With DFT (r2SCAN), we obtain for Pt2Be (space group I4/mmm) a theoretical band gap of 0.0 eV.
With r2SCAN+D4, we obtain for iodine trichloride (space group P-1) a theoretical least direct gap of 1.87 eV.